First-principles data

DFT (PBE) gives monoclinic ordered Sc0.6Al0.2In0.2N [Cm] (remark: doubtful: it includes the strain energy of another functional's geometry) a mixing energy relative to Sc3In2N5 and Sc3Al2N5 in the C2/m structure of 27.92 meV atom⁻¹.